Relaxed structures from a DFT study of Gd on Zn's site in MgZnSe2 (P-4m2)

They can include metastable forms and reference structures, such as a clean host or a free molecule. Learned potentials proposed many of the starting structures, and made any amorphous part.

A periodic cell (GdMg12Se24Zn11, charge -3), relaxed in HSE06 with forces of up to 0.13 eV/Å left:
48
Lattice="-4.0806 -8.1612 -5.8158 4.0806 -8.1612 5.8158 -8.1612 4.0806 5.8158" pbc="T T T"
Zn -6.118 -6.147 -2.933
Se -6.047 -4.082 -1.575
Se -1.879 -12.221 -1.473
Se -2.142 -8.284 -1.536
Se -6.064 -8.165 -1.521
Se -2.131 -3.63 -1.282
Mg -8.129 -4.123 -0.126
Mg -3.972 -12.226 -0.045
Mg -4.079 -8.182 0.047
Mg -8.098 -8.115 -0.003
Mg -4.15 -3.879 0.172
Se -7.752 -2.103 1.256
Se -0.118 -14.39 1.398
Se -0.171 -9.989 1.407
Se 0.074 -2.119 1.433
Se -4.104 -10.233 1.537
Se -8.122 -6.073 1.504
Se -4.015 -6.083 1.484
Se 0.013 -6.06 1.663
Se -4.147 -1.914 1.702
Zn -1.998 -2.017 2.745
Zn -6.189 -10.219 2.826
Zn -2.04 -10.1 2.94
Zn -10.2 -6.206 2.869
Zn -6.062 -6.118 2.858
Gd -9.964 -1.745 2.901
Zn -2.022 -6.124 3.001
Zn 2.037 -6.151 3.072
Zn -7.184 -2.024 3.793
Se -6.131 -8.18 4.14
Se 1.971 -8.254 4.174
Se -6.154 -12.171 4.308
Se -1.95 -4.003 4.275
Se -5.993 0.187 4.323
Se -2.129 -8.124 4.406
Se -6.033 -4.221 4.357
Mg 3.931 -8.267 5.694
Mg -8.199 -3.832 5.699
Mg -8.137 -0.168 5.685
Mg 0.059 -8.224 5.808
Mg -3.991 -4.02 5.783
Mg -4.298 -8.095 5.936
Mg -7.947 -8.105 5.952
Se 0.046 -6.097 7.288
Se -3.907 -5.976 7.31
Se -4.154 -1.995 7.304
Zn -6.168 -7.097 7.828
Zn -1.946 -6.022 8.705

A periodic cell (GdMg12Se24Zn11, charge -2, net moment 1 μB), relaxed in HSE06 with forces of up to 0.16 eV/Å left:
48
Lattice="-4.0806 -8.1612 -5.8158 4.0806 -8.1612 5.8158 -8.1612 4.0806 5.8158" pbc="T T T"
Zn -6.124 -6.163 -2.961
Se -2.141 -8.265 -1.581
Se -6.059 -4.105 -1.589
Se -1.908 -12.258 -1.501
Se -6.064 -8.167 -1.54
Se -2.175 -3.686 -1.177
Mg -3.994 -12.225 -0.057
Mg -8.142 -4.156 -0.126
Mg -4.075 -8.173 0.017
Mg -8.083 -8.13 -0.007
Mg -4.252 -3.889 0.241
Se -7.861 -2.099 1.241
Se -0.102 -14.385 1.363
Se -0.148 -10.026 1.379
Se -4.1 -10.22 1.518
Se -8.113 -6.098 1.516
Se -4.036 -6.105 1.504
Se 0.058 -2.127 1.451
Se 0.033 -6.089 1.641
Se -4.184 -1.899 1.725
Zn -2.028 -2.027 2.756
Zn -6.155 -10.203 2.865
Zn -2.048 -10.152 2.909
Zn -10.2 -6.216 2.856
Zn -6.074 -6.122 2.899
Gd -10.001 -1.698 2.928
Zn 2.069 -6.173 3.004
Zn -2.014 -6.096 2.96
Zn -7.204 -1.99 3.761
Se 2.032 -8.31 4.127
Se -6.112 -8.175 4.228
Se -6.138 -12.212 4.259
Se -2.021 -8.139 4.323
Se -6.037 -4.184 4.342
Se -1.977 -4.018 4.281
Se -5.985 0.185 4.321
Mg -8.207 -3.821 5.65
Mg -8.101 -0.158 5.708
Mg 0.1 -8.271 5.796
Mg -4.119 -8.128 5.802
Mg -4.011 -4.055 5.798
Mg -8.019 -8.111 5.913
Se 0.046 -6.125 7.239
Se -3.975 -6.089 7.296
Se -4.103 -2.017 7.31
Zn -6.203 -6.454 8.35
Zn -1.946 -6.064 8.663
Mg -4.159 -4.217 11.51

A periodic cell (GdMg12Se24Zn11, charge +1), relaxed in DD-RSH-CAM:
48
Lattice="-4.0806 -8.1612 -5.8158 4.0806 -8.1612 5.8158 -8.1612 4.0806 5.8158" pbc="T T T"
Zn -6.231 -6.139 -2.885
Gd -2.046 -6.114 -2.871
Se -2.07 -12.28 -1.536
Se -6.094 -8.152 -1.48
Se -6.067 -4.103 -1.515
Se -2.019 -8.374 -1.337
Se -2.025 -3.86 -1.332
Mg -8.117 -4.133 -0.053
Mg -8.139 -8.161 0.016
Mg -4.123 -8.208 0.103
Mg -4.126 -4.037 0.106
Se -0.203 -14.286 1.363
Se -7.95 -2.036 1.398
Se -4.079 -10.254 1.55
Se 0.011 -10.272 1.525
Se -8.13 -6.114 1.517
Se -4.056 -6.122 1.519
Se 0.011 -6.128 1.485
Se 0.029 -1.979 1.549
Se -4.024 -1.992 1.556
Zn -6.123 -10.223 2.919
Zn -2.032 -10.215 2.918
Zn -10.167 -6.206 2.881
Zn -6.091 -6.127 2.918
Zn -2.008 -6.114 2.904
Zn -6.001 -2.024 2.983
Zn -1.999 -2.038 2.954
Se -6.113 -12.248 4.329
Se -6.101 -8.173 4.305
Se -1.999 -8.161 4.276
Se 2.01 -8.128 4.281
Se -6.098 -4.087 4.316
Se -2.024 -4.089 4.309
Se -6.113 0.015 4.341
Mg -8.182 -8.125 5.719
Mg -4.03 -8.109 5.749
Mg 0 -8.154 5.821
Mg -4.052 -4.086 5.818
Mg -0.001 -4.093 5.82
Mg -8.069 -4.135 5.896
Mg -8.084 0.05 5.917
Se -4.085 -6.13 7.324
Se -0.057 -6.125 7.327
Se -4.058 -2.047 7.316
Zn -2.065 -6.121 8.741
Zn -6.117 -6.037 8.692
Zn -6.103 -2.042 8.683
Mg -4.113 -4.134 11.555

A periodic cell (GdMg12Se24Zn11, net moment 1 μB), relaxed in DD-RSH-CAM:
48
Lattice="-4.0806 -8.1612 -5.8158 4.0806 -8.1612 5.8158 -8.1612 4.0806 5.8158" pbc="T T T"
Zn -6.139 -6.158 -2.934
Se -6.078 -4.1 -1.578
Se -6.133 -8.174 -1.504
Se -2.012 -12.279 -1.435
Se -2.142 -8.473 -1.394
Se -2.135 -3.764 -1.396
Mg -8.117 -4.179 -0.116
Mg -4.082 -12.246 0.019
Mg -0.041 -4.256 -0.049
Mg 0.019 -12.217 0.055
Mg -4.166 -8.206 0.077
Mg -4.165 -4.032 0.074
Mg 0.009 -0.048 0.055
Se -7.824 -2.058 1.237
Se -0.008 -10.094 1.429
Se 0.005 -14.298 1.527
Se -8.147 -6.124 1.508
Se -4.063 -6.118 1.506
Se 0.021 -2.149 1.459
Se -4.109 -10.237 1.563
Se 0.043 -6.112 1.642
Se -4.025 -2.007 1.56
Zn -6.146 -10.218 2.939
Zn -2.01 -10.188 2.869
Zn 1.975 -10.03 2.851
Zn -10.222 -6.288 2.858
Zn -6.106 -6.136 2.914
Zn -2.027 -6.088 2.936
Zn -1.963 -2.057 2.912
Zn 2.087 -6.117 2.987
Zn -6.023 -2.035 2.985
Gd -9.836 -2.037 3.091
Se -6.146 -12.255 4.33
Se -6.133 -8.169 4.322
Se -1.998 -8.152 4.274
Se -6.11 -4.105 4.311
Se -2.046 -4.068 4.347
Se -6.128 0.021 4.319
Se 2.064 -8.122 4.373
Mg -4.039 -8.085 5.722
Mg -0.002 -8.164 5.832
Mg -4.09 -4.082 5.837
Mg -8.199 -3.886 5.752
Mg -4.091 -0.007 5.819
Se -4.104 -6.13 7.33
Se -0.028 -6.125 7.33
Se -4.087 -2.039 7.333
Zn -2.063 -6.116 8.729

A periodic cell (GdMg12Se24Zn11, charge -1), relaxed in DD-RSH-CAM:
48
Lattice="-4.0806 -8.1612 -5.8158 4.0806 -8.1612 5.8158 -8.1612 4.0806 5.8158" pbc="T T T"
Zn -6.125 -6.137 -2.936
Se -1.976 -12.265 -1.516
Se -6.048 -8.167 -1.532
Se -6.041 -4.102 -1.544
Se -2.111 -8.517 -1.369
Se -2.159 -3.739 -1.342
Mg -8.126 -4.161 -0.127
Mg -4.014 -12.23 -0.022
Mg -8.067 -8.155 -0.009
Mg -4.13 -8.223 0.091
Mg -4.171 -3.906 0.193
Se -8.023 -2.073 1.223
Se -0.061 -14.288 1.386
Se 0.012 -10.108 1.423
Se 0.013 -2.137 1.426
Se -8.093 -6.111 1.499
Se -3.995 -6.112 1.472
Se -4.062 -10.253 1.569
Se 0.047 -6.108 1.607
Se -4.206 -1.962 1.713
Zn -10.204 -6.267 2.784
Zn -2.055 -2.042 2.8
Zn -6.119 -10.227 2.925
Zn -1.966 -10.194 2.9
Zn -6.04 -6.134 2.88
Zn -1.99 -6.094 2.955
Gd -10.014 -2.046 3.127
Zn -7.121 -2.041 3.718
Se -6.13 -12.263 4.28
Se -6.092 -8.171 4.27
Se -1.955 -8.157 4.301
Se 2.048 -8.136 4.324
Se -5.971 -4.212 4.346
Se -1.969 -4.04 4.314
Se -5.986 0.124 4.347
Mg -4.027 -8.127 5.723
Mg -8.105 -3.898 5.692
Mg -8.125 -0.164 5.685
Mg -8.113 -8.098 5.789
Mg -3.984 -4.104 5.831
Mg -8.152 4.004 5.789
Mg 0.04 -8.255 5.898
Se -4.055 -6.157 7.324
Se 0.027 -6.11 7.275
Se -4.046 -2.043 7.307
Zn -6.145 -5.985 8.644
Zn -1.998 -6.125 8.686
Zn -6.065 -2.049 8.749

A periodic cell (GdMg12Se24Zn11, charge -2, net moment 1 μB), relaxed in DD-RSH-CAM:
48
Lattice="-4.0806 -8.1612 -5.8158 4.0806 -8.1612 5.8158 -8.1612 4.0806 5.8158" pbc="T T T"
Zn -6.131 -6.168 -2.959
Se -2.148 -8.289 -1.552
Se -6.062 -4.106 -1.581
Se -1.904 -12.257 -1.476
Se -6.066 -8.171 -1.523
Se -2.185 -3.667 -1.165
Mg -3.992 -12.221 -0.057
Mg -8.142 -4.163 -0.136
Mg -4.084 -8.176 0.027
Mg -8.076 -8.127 0.001
Mg -4.259 -3.888 0.238
Se -7.849 -2.104 1.208
Se -0.118 -14.398 1.343
Se -0.147 -10.016 1.356
Se 0.042 -2.142 1.433
Se -4.094 -10.223 1.509
Se -8.112 -6.093 1.506
Se -4.036 -6.102 1.489
Se 0.034 -6.085 1.635
Se -4.205 -1.904 1.716
Zn -2.038 -2.027 2.764
Zn -6.15 -10.204 2.869
Zn -2.041 -10.152 2.909
Zn -10.207 -6.224 2.852
Zn -6.073 -6.119 2.896
Gd -9.996 -1.702 2.928
Zn 2.075 -6.166 3.002
Zn -2.018 -6.097 2.961
Zn -7.128 -1.991 3.711
Se 2.022 -8.3 4.154
Se -6.111 -8.173 4.236
Se -6.14 -12.219 4.267
Se -2.028 -8.139 4.335
Se -1.972 -4.018 4.294
Se -5.977 0.193 4.346
Se -6.028 -4.191 4.364
Mg -8.206 -3.807 5.646
Mg -8.111 -0.17 5.694
Mg 0.083 -8.271 5.801
Mg -4.124 -8.126 5.803
Mg -4.001 -4.053 5.801
Mg -8.01 -8.115 5.923
Se 0.046 -6.121 7.218
Se -3.981 -6.087 7.287
Se -4.098 -2.016 7.297
Zn -6.208 -6.414 8.367
Zn -1.948 -6.071 8.658
Mg -4.159 -4.229 11.508

A periodic cell (GdMg12Se24Zn11, charge -3), relaxed in DD-RSH-CAM with forces of up to 0.13 eV/Å left:
48
Lattice="-4.0806 -8.1612 -5.8158 4.0806 -8.1612 5.8158 -8.1612 4.0806 5.8158" pbc="T T T"
Zn -6.121 -6.156 -2.936
Se -6.049 -4.088 -1.572
Se -2.154 -8.293 -1.53
Se -6.067 -8.17 -1.501
Se -1.871 -12.234 -1.443
Se -2.144 -3.631 -1.249
Mg -8.128 -4.129 -0.133
Mg -3.97 -12.221 -0.045
Mg -8.093 -8.111 0.008
Mg -4.083 -8.186 0.051
Mg -4.169 -3.878 0.18
Se -7.758 -2.112 1.234
Se -0.132 -14.406 1.369
Se -0.188 -9.978 1.378
Se 0.064 -2.134 1.419
Se -4.102 -10.234 1.527
Se -8.124 -6.067 1.497
Se -4.015 -6.085 1.471
Se 0.012 -6.062 1.661
Se -4.164 -1.914 1.697
Zn -6.185 -10.225 2.832
Zn -2.005 -2.015 2.752
Zn -2.039 -10.098 2.945
Zn -10.207 -6.221 2.871
Zn -6.061 -6.11 2.855
Gd -9.954 -1.723 2.888
Zn -2.028 -6.123 3.003
Zn 2.043 -6.156 3.068
Zn -7.116 -2.019 3.746
Se -6.125 -8.178 4.143
Se 1.965 -8.267 4.185
Se -6.155 -12.178 4.321
Se -1.943 -3.998 4.285
Se -5.986 0.198 4.345
Se -2.137 -8.122 4.42
Se -6.025 -4.222 4.378
Mg 3.93 -8.287 5.688
Mg -8.206 -3.811 5.685
Mg -8.141 -0.183 5.679
Mg 0.047 -8.229 5.806
Mg -3.977 -4.012 5.781
Mg -4.31 -8.101 5.944
Mg -7.926 -8.111 5.963
Se 0.054 -6.098 7.263
Se -3.898 -5.973 7.292
Se -4.147 -1.994 7.292
Zn -6.17 -7.018 7.876
Zn -1.939 -6.025 8.699

A periodic cell (GdMg12Se24Zn11, net moment 1 μB), relaxed in DD-RSH-CAM with forces of up to 0.13 eV/Å left:
48
Lattice="-4.0806 -8.1612 -5.8158 4.0806 -8.1612 5.8158 -8.1612 4.0806 5.8158" pbc="T T T"
Zn -6.253 -6.132 -2.901
Se -2.048 -12.295 -1.531
Se -6.09 -8.155 -1.481
Se -6.091 -4.099 -1.509
Se -2.026 -3.865 -1.398
Se -2.015 -8.424 -1.349
Mg -4.063 -12.258 0.007
Mg -8.128 -8.155 0.015
Mg -8.138 -4.079 -0.034
Mg 0.03 -4.036 0.049
Mg -4.091 -8.188 0.074
Mg -4.091 -4.039 0.053
Se -0.265 -14.284 1.391
Se -7.832 -2.028 1.396
Se 0.007 -10.254 1.508
Se -4.087 -10.24 1.54
Se -8.11 -6.105 1.501
Se -4.05 -6.107 1.512
Se 0.021 -6.118 1.473
Se -3.958 -2.006 1.536
Se 0.065 -1.994 1.52
Zn -6.126 -10.219 2.918
Zn -2.032 -10.22 2.909
Zn 2.027 -10.111 2.89
Zn -10.146 -6.22 2.885
Zn -6.083 -6.113 2.915
Zn -1.996 -6.106 2.89
Gd -10.176 -2.093 2.874
Zn -1.947 -2.029 2.933
Zn -5.943 -2.014 2.96
Se -6.118 -12.253 4.308
Se -6.101 -8.165 4.299
Se -1.999 -8.152 4.26
Se 2.027 -8.118 4.29
Se -6.085 -4.078 4.325
Se -2.007 -4.082 4.303
Se -6.103 0.018 4.354
Mg -8.168 -8.163 5.757
Mg 0.005 -8.16 5.815
Mg -4.029 -8.147 5.761
Mg -4.038 -4.093 5.818
Mg -8.098 -4.123 5.868
Se -4.104 -6.137 7.309
Se -0.096 -6.133 7.32
Se -4.062 -2.047 7.311
Zn -2.094 -6.133 8.732
Zn -6.107 -2.048 8.693
Mg -4.093 -4.086 11.585
